- hexagonal ZnV4GaC2 (zinc vanadium gallium carbide) (P-6m2): DFT (r2SCAN) ΔHf -0.54 eV per atom
- orthorhombic AgGaSTe (I2_12_12_1): DFT (PBEsol) ΔHf -0.34 eV per atom
- rhombohedral Al4P3As (R3m): PET-OMat-S (machine-learned potential) ΔHf -0.59 eV per atom
- monoclinic CdTa2O6 (cadmium tantalum oxide) (C2/m): hybrid DFT (HSE06) (remark: doubtful: it includes the strain energy of another functional's geometry) ΔHf -2.57 eV per atom
- tetragonal Fe2Ni3Pt intermetallic (P4/mmm): DFT (r2SCAN) ΔHf -0.08 eV per atom
- tetragonal Al3BN2P2 (P-4m2): PET-OMAD-S (machine-learned potential) ΔHf -0.79 eV per atom
- GaAlAsSb (Pmm2): r²SCAN+SOC (remark: doubtful: it includes the strain energy of another functional's geometry) ΔHf -0.36 eV per atom
- trigonal Hg3SSe2 (P3m1): DFT (r2SCAN) ΔHf -0.24 eV per atom